compound, symmetry, method, remark, result
TiZrCS, P-3m1, r2SCAN, -, imaginary part of the dielectric constant due to interband transitions at 3 eV 9.5; imaginary part of the dielectric constant due to interband transitions at 5 eV 11
La2Pd3GaSi4, P-4m2, r2SCAN, -, main component Vzz of the EFG tensor at La 5.54 ×10²¹ V/m²; La-site field-gradient asymmetry parameter 0.83; unsigned quadrupole coupling constant (QCC) of La 27.6 MHz; highest La NQR frequency 5.48 MHz; main component Vzz of the EFG tensor at Ga -5.61 ×10²¹ V/m²; Ga-site field-gradient asymmetry parameter 0.00
ZrMn2Te4, C2/m, r2SCAN+rVV10, -, largest local spin moment inside an integration sphere 4.27 μB
Ga5Ba5Ge, P-6m2, r2SCAN, -, Ge 4s orbital occupancy per atom 1.7; band center ε_4s − EF of occupied Ge states -7.13 eV; Ge 4p orbital occupancy per atom 4.2; band center ε_4p − EF of occupied Ge states -0.95 eV
BaLaMnO4, I4mm, r2SCAN+U, -, rigidity modulus 52.1 GPa; Young's modulus of elasticity 136 GPa; Poisson's ratio ν 0.31; calculated density 6.49 g/cm³; bulk modulus of elasticity 114 GPa; universal anisotropy index A^U 2.3
RhSi, Pnma, r2SCAN, -, average Bader volume per Rh atom 16.5 Å³; average Bader volume per Si atom 10.8 Å³
C4H10Cl2S2Zn, P21/c, r2SCAN+rVV10 shifted to the HSE06 gap, -, "lowest photon energy with direct absorption coefficient α_dir ≥ 1 μm⁻¹ 6.10 eV; computed absorption onset relative to the band gap 0.04 eV; lowest photon energy with direct absorption coefficient α_dir ≥ 10 μm⁻¹ 6.50 eV; linear absorption coefficient (direct transitions, 589 nm) 0.00 per μm; ideal solar conversion efficiency of a 0.5 micron thick PV cell without phonon-assisted absorption 0.0 %"
Pb2Tl2KBr7, Imm2, r2SCAN+rVV10, -, E_above_hull 94 meV per atom; cohesion energy 2.95 eV per atom; calculated density 5.18 g/cm³; ΔEf with SOC -1.025 eV per atom
MgHPO3·6H2O, R3, r2SCAN + spin-orbit coupling, -, spin splitting ΔEVB 0.00 meV; conduction-band spin splitting 0.00 meV
SnMnAg2S4, I-4, r2SCAN shifted to the HSE06 gap, -, "computed absorption onset relative to the band gap 0.03 eV; lowest photon energy with direct absorption coefficient α_dir ≥ 10 μm⁻¹ 2.71 eV; linear absorption coefficient (direct transitions, 589 nm) 5.1 per μm; ideal solar conversion efficiency of a 0.5 micron thick PV cell without phonon-assisted absorption 25.9 %"
NpNaSe2, R-3m, r2SCAN+rVV10, -, hole effective mass in the ab plane 0.88 mₑ; hole effective mass along c 2.0 mₑ
PtNi2Sb, P4/mmm, r2SCAN, -, enthalpy of formation -0.14 eV per atom
Zr2AuIn, P4/mmm, r2SCAN, -, elastic stiffness constant C11 146 GPa; elastic stiffness constant C12 98.0 GPa; elastic stiffness constant C13 99.7 GPa; elastic stiffness constant C33 168 GPa; elastic stiffness constant C44 79.1 GPa; elastic stiffness constant C66 41.0 GPa
Cs4Co3F10, P-1, r2SCAN+U, -, Cs 5p orbital occupancy per atom 6.0; centre of gravity of the occupied Cs 5p states with respect to the top of the valence band -6.82 eV; Co 3d orbital occupancy per atom 7.2; centre of gravity of the occupied Co 3d states with respect to the top of the valence band -2.34 eV; F 2p orbital occupancy per atom 5.8; centre of gravity of the occupied F 2p states with respect to the top of the valence band -3.52 eV
NaWBr6, C2/c, r2SCAN+U+rVV10, -, magnetic moment per atom 0.00 μB/atom
C18H12N6, P-1, r2SCAN+rVV10, -, enthalpy of formation 0.06 eV per atom
Pt2SrP, P6222, r2SCAN, -, imaginary part of the dielectric constant due to interband transitions at 0.5 eV 35; imaginary part of the dielectric constant due to interband transitions at 0.75 eV 30; imaginary part of the dielectric constant due to interband transitions at 1 eV 16; imaginary part of the dielectric constant due to interband transitions at 1.25 eV 19; imaginary part of the dielectric constant due to interband transitions at 1.5 eV 14; imaginary part of the dielectric constant due to interband transitions at 2 eV 19
C8H8EuNO9, P-1, r2SCAN+rVV10, -, E_above_hull 198 meV per atom; cohesion energy 5.10 eV per atom; calculated density 2.61 g/cm³
Sc6SbP2Se3, C2/m, r2SCAN, -, unscreened Drude ħω_p 3.04 eV; smallest principal Drude plasma energy ħω_p 2.36 eV; lowest plasmon energy 17.69 eV; opaque-surface solar absorptance α_sol 59 %; T_vis of a 10 nm film 49 %; hyperbolic window width 0.00 eV
Pa2Rb3H2O5, I4/mmm, r2SCAN, -, O 2p orbital occupancy per atom 4.7; band center ε_2p − EF of occupied O states -5.20 eV; H 1s orbital occupancy per atom 1.4; band center ε_1s − EF of occupied H states -3.84 eV
C15H12AuNO2, P-1, r2SCAN+rVV10, -, N 2p orbital occupancy per atom 3.2; centre of gravity of the occupied N 2p states with respect to the top of the valence band -5.54 eV; H 1s orbital occupancy per atom 0.7; centre of gravity of the occupied H 1s states with respect to the top of the valence band -5.55 eV; Au 5d orbital occupancy per atom 9.5; centre of gravity of the occupied Au 5d states with respect to the top of the valence band -2.32 eV
La2SiTe, R-3m, r2SCAN+rVV10, "metallic, and in good metals electrons carry most of the heat", "bulk/shear modulus ratio 1.72; longitudinal sound velocity 4.26 km s⁻¹; sound velocity vT (shear mode) 2.44 km s⁻¹; mean sound speed 2.71 km s⁻¹; θ_Debye 253 K; κL,min 0.50 W/(m·K)"
MgAgBaF7, P21/c, r2SCAN, -, average Bader charge of Ag 1.58 e; average Bader charge of Ba 1.77 e; average Bader charge of Mg 1.79 e; average Bader charge of F -0.73 e
YIr3, R-3m, r2SCAN, -, Y 4d contribution to N(EF) in states per eV per Y atom 0.36; Ir 5d contribution to N(EF) in states per eV per Ir atom 0.99